Simulation summary

According to vdW-DF-cx, GaScAl2B2N6 [Cm] (remark: doubtful: it includes the strain energy of another functional's geometry) has a formation energy referenced to the Cm phases of GaAl3B2N6 and GaSc3B2N6 of -26.05 meV per atom.